r2SCAN with half a core hole predicts that an O atom (neighbours Ga at 1.86 Å (which has 4 O), Ga at 1.87 Å (5 O), Ga at 1.87 Å (5 O)) in non-crystalline Ga-Zn oxide of metal composition Ga:Zn = 5:1 (defect-free, melt-quenched sample 1, broadened by 1 eV, energy scale aligned to the experimental peak of ZnO) (remark: such values missed their lab check; a learned potential made the glass) has an onset of the O K-edge absorption (where the cross-section reaches 0.25 Mb) of 533.52 eV, a centroid of the O K-edge absorption (over 528 to 548 eV) of 539.41 eV, a peak energy of the O K-edge absorption (1st of 2 peaks) of 538.3 eV and a peak energy of the O K-edge absorption (2nd of 2 peaks) of 544.7 eV.

r2SCAN meta-GGA predicts that cadmium(II) selenide (F-43m) (under uniaxial tension along [111], all other stress components relaxed) has a Young's modulus (at small strain) of 59 GPa.

LAK on r2SCAN geometries gives a hydroxyl's H at interstitial H (charge +1) in amorphous In-Zn oxide (In:Zn = 2:1) (remark: such values missed their lab check, which had only other elements; a learned potential made the glass; some sites aren't minima in HSE06; some sites include a lasting rearrangement of the glass) a size of the quadrupole coupling C_Q of ²H (mean over 32 sites) of 0.233 MHz, a size of the quadrupole coupling C_Q of ²H (lowest of 32 sites) of 0.139 MHz, a size of the quadrupole coupling C_Q of ²H (highest of 32 sites) of 0.304 MHz, a scatter (1σ) of the size of the quadrupole coupling C_Q of ²H (over 32 sites) of 0.042 MHz, a size of the quadrupole coupling C_Q of ²H (mean over the 5 sites where its O is bonded to 2 In) of 0.209 MHz and a size of the quadrupole coupling C_Q of ²H (mean over the 10 sites where its O is bonded to 2 In and 1 Zn) of 0.225 MHz.

r2SCAN-D4//ωB97X-D3(BJ) gives the gas-phase dissociative ionization e⁻ + Hf(NH2)3(NMe2) → Hf(NH2)3 + NMe2⁺ (rearranged) + 2 e⁻ (remark: not checked against measurements) a thermochemical threshold energy at 0 K of 9.77 eV.

r2SCAN meta-GGA predicts that tungsten monocarbide (P-6m2) (WC-type, (11-22)[11-2-3] shear, other stress components relaxed) has a stiffness of the softest long-wavelength acoustic wave (at 24.5% shear strain) of 72.1 GPa.

r2SCAN+rVV10 predicts that the band of the skeletal bend at C bonded to two C, N and two W (mixed with the symmetric W-C stretch of C bonded to two C, N and two W; the 3rd highest in wavenumber of 3 such; one mode per cell) at the reacting site after the step aniline → NHPh* + H* (aniline dissociates at a bond to H) on clean W(110) (1.1 nm² surface cell) (remark: the product may have lower forms) has a share of the named motion in the band of 22 %.

HISS gives interstitial hydrogen adjacent to a gallium substitutional on aluminum in α-aluminum(III) oxide (net magnetization 1 μB (q = -2), 0 μB (q = -3), metastable geometry for q = -3) (remark: the pair isn't bound at some charges; such values missed their lab check) an emission width at 0 K (hole capture at charge -3) of 0.79 eV.

HSE06 on r2SCAN geometries predicts that a Zn atom (bonded to 4 O; 2.38 Å from the defect) at interstitial H (charge +1; as a hydroxyl; nearest metals Zn at 2.3 Å, Zn at 2.4 Å, Zn at 2.6 Å, Zn at 2.6 Å and Zn at 2.6 Å) in non-crystalline In-Zn oxide of metal composition In:Zn = 1:2 (remark: such values missed their lab check; a learned potential made the glass; the sign means little, as η is near 1) has a quadrupole coupling C_Q of ⁶⁷Zn of -15.7 MHz.

r2SCAN+rVV10//rev-vdW-DF2 gives H2O(ads) → OH(ads) + H(ads) on MeCp-covered Rh(211) (1.7 MeCp/nm²) (supercell area of 1.78 nm²) (remark: the same calculation in rev-vdW-DF2 missed its lab check on clean surfaces' barriers; the layer rearranges into a lower form than its reference; the layer has a lower arrangement that the search missed; counts from the reactant's rearranged layer; the slab's lower magnetic state isn't used) an activation barrier from the adsorbed reactant of 0.64 eV.

r2SCAN+rVV10 predicts that a shorted capacitor of wurtzite Al0.67Sc0.33N (0001) between Mo(110) electrodes (8 cation planes thick, ordered alloy with zigzag chains of the rarer cation, bcc Mo strained to fit the film, abrupt single-domain model, with Ru in place of the metal of the electrode's first plane at its top interface, polarized away from the top interface) (remark: not checked against measurements) has a mean out-of-plane polar cation-anion offset in the bulk of 0.50 Å.

PBEsol on HSE06 geometries gives Mg on Hf's site next to Si on Hf's site in HfZrO4 (Pc) (polar orthorhombic phase, Hf and Zr in alternate (001) planes, charge -1, spin 1/2, about C1 symmetry, nucleus: O with 2 Hf at 2.08 to 2.15 Å, 1 Zr at 2.20 Å and 1 O at 2.34 Å, 2.34 Å from the atom with the most spin) (remark: this charge is never the stable one) an isotropic ¹⁷O hyperfine coupling a of -28.6 MHz, an axial ¹⁷O hyperfine coupling b (A∥ = a + 2b) of -41.5 MHz, a quadrupole coupling eQVzz/h of ¹⁷O of -2.94 MHz and a net spin on the atom (in its Voronoi cell) of 0.264 electrons.

r2SCAN+rVV10 gives the band of the bend of OH bonded to Si (mixed with the Si-O stretch of OH bonded to Si; motion of the slab's own bonds; the lower in wavenumber of 2 such; 2 modes per cell) at the reacting site before the step O-Hf(C5H5)(OH)2* + H2O → O-Hf(OH)3* + CpH (earlier: HfCp(NMe2)3 binds at O-H and loses NMe2 as HNMe2, then H2O replaces the grafted group's NMe2 with OH, releasing HNMe2 (twice)) on α-cristobalite SiO2(101) with 4.9 single silanols per nm² (1.6 nm² cell) (remark: not checked against measurements) an infrared intensity (per cell, field normal to the surface) of 5.3 km/mol.

binary-encounter-Bethe (BEB) theory on G0W0 levels//ωB97X-D3(BJ) predicts that gaseous Al(SiH3) (name: (silyl)aluminium) (remark: this method missed its lab check) has a peak total electron-impact ionization cross section of 9.64 Å².

harmonic transition-state theory on r2SCAN+rVV10//rev-vdW-DF2 predicts that the step in which adsorbed MoHF4 and adsorbed H react to give adsorbed MoF4 and adsorbed H2 on Mo(110) (remark: the same calculation in rev-vdW-DF2 missed its lab check on barriers; only an estimate, as no saddle converged) has a log10 of the forward rate constant in s⁻¹ (200 °C, per site at unit coverages) of 6.5, a log10 of the forward rate constant in s⁻¹ (300 °C, per site at unit coverages) of 7.6, a log10 of the forward rate constant in s⁻¹ (400 °C, per site at unit coverages) of 8.4 and a log10 of the backward rate constant in s⁻¹ (300 °C, per site at unit coverages) of 11.4.

transition-state theory on RPBE//r2SCAN+rVV10 predicts that the reaction BCl3(g) → BCl2* + Cl* (dissociative adsorption) at two bonded surface atoms (bare Ge and bare Ge) on Ge(110) surface with all other surface sites capped by H (1.36 nm² supercell) (remark: r2SCAN+rVV10 missed its lab check on barriers; a barrierless path may exist) has a log10 of the rate of crossing the barrier in s⁻¹ (from the gas at 1 Torr, per free site, 300 °C) of -0.9, a log10 of the rate of crossing the barrier in s⁻¹ (from the gas at 1 Torr, per free site, 400 °C) of -0.5 and a log10 of the rate of crossing the barrier in s⁻¹ (from the gas at 1 Torr, per free site, 500 °C) of -0.2.

r2SCAN+rVV10//rev-vdW-DF2 predicts that the reaction Cu(hfac)(cod)(g) + 2 Al(CH3)3(g) → CuAl(s) + Al(hfac)(CH3)2(g) + 1/2 cod(g) + 1/2 cyclo[CHCHCHCHCHCHCHCH](g) + 1/2 C2H4(g) + 3 CH4(g) (cod: 1,5-cyclooctadiene, hfac: hexafluoroacetylacetonate) (remark: this method missed its lab check, putting depositions too far uphill) has an electronic reaction energy of -2.73 eV, a reaction free energy with each gas at 1 bar (200 °C) of -4.00 eV, a reaction free energy with each gas at 1 bar (300 °C) of -4.25 eV and a reaction free energy with each gas at 1 bar (400 °C) of -4.49 eV.

r2SCAN meta-GGA gives a Zn atom (bonded to 3 O; to 4 O without the defect; 2.57 Å from the defect) at interstitial H (charge -1; as a hydroxyl; nearest metals Zn at 2.3 Å, Zn at 2.3 Å, Zn at 2.5 Å, Zn at 2.6 Å and Zn at 2.8 Å) in amorphous indium gallium zinc oxide with an atomic ratio of In:Ga:Zn = 2:1:3 (remark: not checked against measurements; a learned potential made the glass; metals trap two of the electrons, and in HSE06 such forms are almost never as stable as charge +1; includes a lasting rearrangement of the glass; without the cell's charged background, about 0.2 eV higher per unit of positive charge; with the core hole its sign may differ) an initial-state Zn 1s binding-energy shift (relative to its element's mean in the defect-free film) of 0.62 eV and an initial-state Zn 1s binding-energy shift (relative to the same atom without the defect) of 0.73 eV.

r2SCAN molecular dynamics predicts that the recoil ejection of H from the surface of clean Si(100)-p(2×2) buckled-dimer surface after addition of 10.2 H atoms per nm² (single recoil event of 3.694 eV, outermost H knocked outward at 0° to the surface normal, 1 H-Si bond to the substrate, 1.18 nm² supercell at 0 K) has a greatest force pulling the H back of 2.89 eV/Å, a rise of the H at the greatest force of 0.53 Å, an angle of its flight from the normal (as the H comes clear) of 26 degrees, a kinetic energy of its lateral motion (as the H comes clear) of 0.04 eV, a kinetic energy of the slab (as the H comes clear) of 0.03 eV and a largest displacement in the slab (as the H comes clear) of 0.08 Å.

ωB97M-V//r2SCAN+rVV10 predicts that the reaction H2O(g) → OH* + H* (dissociative adsorption; OH goes to the Ga atom and H to the As atom) at a threefold atom at the trench's edge and the dimer atom that it bears (bare Ga and bare As) on clean GaAs(001)-β2(2×4) (2.55 nm² cell) (remark: not checked against measurements) has an adsorption energy before reaction (negative if bound) of -0.87 eV and a reaction energy (from the separated reactants to the product) of -0.65 eV.

r2SCAN+rVV10 predicts that an antiparallel bilayer of CdI2-type ZnBr2 on HfSe2 midway between AbC AcB and AbC BaC stacking (stacking listed bottom to top, anions in uppercase, layers strained to a common in-plane lattice constant) (remark: not checked against measurements) has an energy relative to AbC AcB stacking of 15.94 meV per unit cell, an interlayer spacing between the facing atomic planes of 3.347 Å and an electrostatic potential step (vacuum above minus below) of 81.6 mV.

ωB97M-V//ωB97X-D3(BJ) predicts that the gas-phase dissociative electron attachment e⁻ + NbO(OH)(OiPr)2 → NbO(OiPr)2 + OH⁻ (remark: not checked against measurements) has a thermochemical threshold energy at 0 K of 3.38 eV.

RPBE on r2SCAN geometries gives a gallium substitutional on molybdenum in molybdenum monophosphide (P-6m2) (element-rich limits at μi = μi(pure element) or where a vacancy formation energy reaches zero, other compounds neglected) (remark: not checked against measurements) a solution energy (Mo-rich, Ga from bulk Ga) of 3.38 eV and a solution energy (P-rich, Ga from bulk Ga) of 2.13 eV.

harmonic transition-state theory on optB88-vdW//rev-vdW-DF2 gives CH3CH2OH* → CH3CH2O* + H* on Ru(0001) precovered with 2.9 tmm nm⁻² (1.02 nm² cell, tmm: trimethylenemethane) (remark: the same calculation in rev-vdW-DF2 missed its lab check on clean surfaces' barriers) a log10 of the forward rate constant in s⁻¹ (200 °C) of 4.9, a log10 of the forward rate constant in s⁻¹ (300 °C) of 6.1, a log10 of the forward rate constant in s⁻¹ (400 °C) of 6.9, a log10 of the backward rate constant in s⁻¹ (300 °C, per site at unit coverages) of 4.3 and a log10 of the reaction probability per collision from the gas (300 °C, if the layer doesn't block it) of -6.1.

r2SCAN with HSE06 band edges predicts that a platinum substitutional on magnesium in normal spinel magnesium aluminium oxide (Δμi = 0 for all elements, relative to the elemental phases) (remark: not checked against measurements) has a formation energy with Fermi level in mid gap of 8.79 eV and a most stable charge with Fermi level in mid gap of 0.00 e.

LAK on r2SCAN geometries predicts that an In atom (bonded to 5 O at 2.03 to 2.36 Å) in non-crystalline In-Zn oxide of metal composition In:Zn = 1:1 (non-defective cell, melt-quench realization 5) (remark: such values missed their lab check, which had only other elements; a learned potential made the glass) has a quadrupole coupling C_Q of ¹¹⁵In of -330 MHz.

HSE06 ΔSCF predicts that an N atom (bonded to 4 Ga at 1.86 to 2.01 Å; 3.2 Å from the defect's centre; 6.1 Å into the GaN from the interface at the N face (000-1) of GaN) at an N vacancy (charge +3; 6.2 Å into the GaN from the interface at the N face (000-1) of GaN) in a stack of fully strained Al0.25Ga0.75N epilayer on GaN(0001) (remark: atoms' shifts narrowly missed their lab check; one small model of the interface; the alloy is an ordered stand-in) has a core-level N 1s binding-energy shift (relative to the same atom without the defect) of 1.29 eV.

G0W0@ωB97X-D3(BJ)//ωB97X-D3(BJ) gives gaseous AlMe(SH) (name: methyl(sulfanyl)aluminium) (remark: not checked against measurements) a binding energy of occupied level 7 (counted from the highest, with levels of like energy grouped) of 14.1 eV, a binding energy of occupied level 8 (counted from the highest, with levels of like energy grouped) of 14.5 eV, a binding energy of occupied level 9 (counted from the highest, with levels of like energy grouped) of 22.1 eV and a binding energy of occupied level 10 (counted from the highest, with levels of like energy grouped) of 22.2 eV.

LAK on r2SCAN geometries gives F-doped MgZnO2 (Pmc2₁), 6.25% F_O, 2.6×10²¹ cm⁻³ (ordered alloy, periodic array of neutral dopants, site beside 2 Mg and 2 Zn, at the undoped r2SCAN lattice, site symmetry m, no spin-orbit coupling) (remark: not checked against measurements; another form is close in energy, and other methods may prefer it) a Fermi level above the conduction band edge (undoped host with as many electrons in rigid bands) of 1.553 eV and a density of states at the Fermi level (undoped host with as many electrons in rigid bands) of 3.4e+21 per eV per cm³.

RPBE on r2SCAN geometries predicts that vanadium diffusion via vacancies in tantalum(III) nitride (P-62m) (replacing tantalum, with a tantalum-site vacancy as its partner) (remark: not checked against measurements; may not be converged with the cell's size) has a solute-vacancy binding energy (positive if they attract) of -0.01 eV.

transition-state theory on HSE06-D3(BJ)//r2SCAN+rVV10 gives the reaction O-H* + O-InMe2* → (O)2InMe* + CH4 (later ligand exchange; following O-H* + InMe3 → O-InMe2* + CH4; the grafted In is bonded to one O and one OH of the surface) on wurtzite-phase ZnO(0001) ALD starting surface with 5.6 bridging hydroxyls (OH) per nm² (1.08 nm² supercell) (remark: r2SCAN+rVV10 missed its lab check on barriers; may be largely strain; the polar slab has an unscreened field) a log10 of the rate constant of crossing the barrier in s⁻¹ (from an intermediate, 100 °C) of 0.6, a log10 of the rate constant of crossing the barrier in s⁻¹ (from an intermediate, 200 °C) of 3.2, a log10 of the rate constant of crossing the barrier in s⁻¹ (from an intermediate, 300 °C) of 4.9 and a log10 of the rate constant of crossing the barrier in s⁻¹ (from an intermediate, 400 °C) of 6.1.

TASK on r2SCAN geometries predicts that GaAlAs2 in the P-4m2 structure with 3.12% substitution of As by O (6.8×10²⁰ cm⁻³) (ordered-alloy crystal, periodically repeated neutral dopant, fixed undoped r2SCAN cell, mirror-only (m) site, no spin–orbit coupling) (remark: not checked against measurements; another form is close in energy, and other methods may prefer it) has a computed mean energy of the majority-spin impurity band in the gap (above the valence band edge) of 0.97 eV, a computed bottom of the majority-spin impurity band in the gap (above the valence band edge) of 0.76 eV, a computed top of the majority-spin impurity band in the gap (above the valence band edge) of 1.03 eV, a filling of the majority-spin impurity band in the gap of 100 %, a share on O of the majority-spin impurity band in the gap of 8 % and a share on O's neighbors of the majority-spin impurity band in the gap of 43 %.

HSE06 on r2SCAN geometries gives an O atom (bonded to 1 In and 2 Ga; 3.88 Å from the defect) at an O vacancy holding one H (charge -1; as H on metal; the missing O was bonded to 1 In and 2 Ga; nearest metals Ga at 1.7 Å, In at 1.8 Å, Ga at 2.2 Å, Ga at 3.2 Å and Ga at 3.3 Å) in non-crystalline In-Ga oxide of metal composition In:Ga = 1:5 (remark: such values missed their lab check; a learned potential made the glass; metals trap two of the electrons, and in HSE06 such forms are almost never as stable as charge +1) a quadrupole coupling C_Q of ¹⁷O of 6.13 MHz.